Calculations on an O atom (bonded to 1 In, 2 Ga and 1 Zn; 2.78 Å from the defect) at an O vacancy holding one H (charge -1; as H on metal; the missing O was bonded to 2 In, 1 Ga and 1 Zn; nearest metals Zn at 1.6 Å, Ga at 2.2 Å, In at 2.4 Å, Ga at 3.1 Å and In at 3.3 Å) in non-crystalline InGaZnO₄ with r2SCAN (remark: such values missed their lab check; a learned potential made the glass; metals trap two of the electrons, and in HSE06 such forms are almost never as stable as charge +1) yield a ¹⁷O quadrupole coupling constant (C_Q) of 2.59 MHz and a quadrupolar asymmetry parameter ηQ of 0.89.